β-tin (space group #141), (100)-oriented surface, 14.8 Å thick film by PET-OMat-S (machine-learned potential) => γ_surf 0.37 J m⁻²; vs lab value: Sn (I41/amd): mean surface energy 0.68 J/m² (polycrystal)
Al6P3As2Sb (space group C2), (100) surface, 12.0 Å film by DFT (PBEsol) => calculated energy band gap 0.80 eV
Ta3Sn (space group Pm-3n) by SevenNet-l3i5 (machine-learned potential) => highest zone-center phonon frequency of the computed cell 183.2 cm⁻¹
rock salt magnesia, neutral Mg-site vacancy (VMg), 54-atom supercell by DFT (PBE) => calculated largest energy gap near the Fermi level 4.634 eV, calculated energy separation between the highest filled and lowest empty states 0.000 eV; vs lab value: undoped MgO (cubic, Fm-3m): band gap 7.5 eV
monoclinic ordered Ga0.6Al0.4As (space group #8), (010)-oriented surface, 6.0 Å thick film by DFT (PBEsol) => mean distance to the closest neighbouring atom 2.453 Å, slab thickness between the outermost nuclei 4.522 Å, minimum interatomic distance 2.435 Å
PbSnSeTe (space group R3m), neutral Pb-on-Sn antisite, 28-atom cell, from the pure elements by DFT (PBE) (remark: doubtful: it includes the strain energy of another functional's geometry) => energy of formation -0.17 eV
B20 cobalt monosilicide, (001)-oriented surface, 11.1 Å thick film by DFT (PBEsol) => calculated energy band gap 0.00 eV
Hf2VSe6, ultrathin sheet by DFT (PBE) => electron work function 5.51 eV
L12 La3In (space group #221), (111)-oriented surface, 11.7 Å thick film by r2SCAN meta-GGA => electron work function 3.07 eV
NaMnH4 (space group Cmmm), (010) surface, 13.5 Å film by DFT (PBE) => net spin moment 0.48 μB/atom
tetragonal ordered CdS0.5Se0.5 (space group #123), (110)-oriented surface, 11.1 Å thick film by DFT (PBEsol) (remark: doubtful) => electron work function 5.17 eV
cubic Ba2ZrTaO6 (space group #225), neutral Ba-site vacancy (VBa), 40-atom supercell, elemental reference states by MACE-MPA-0 (machine-learned potential) => energy of formation 0.41 eV
bcc indium, (110)-oriented surface, 7.9 Å thick film by DFT (PBEsol) (remark: doubtful) => density of states within about 0.2 eV of the Fermi energy 0.451 states/eV per atom
monoclinic lutetium niobate (LuNbO4) (space group #13), (001)-oriented surface, 7.8 Å thick film by DFT (PBE) => γ_surf 0.86 J m⁻²
orthorhombic ordered In0.5Ga0.5P0.5Sb0.5 (space group #25) by r2SCAN meta-GGA (remark: doubtful: it includes the strain energy of another functional's geometry) => mixing energy relative to In2PSb and Ga2PSb in the P-4m2 structure 21.84 meV/atom
monoclinic ordered MgS0.25Se0.25Te0.5 (space group #6) by PBE0 => calculated largest energy gap near the Fermi level 3.094 eV, calculated energy separation between the highest filled and lowest empty states 3.094 eV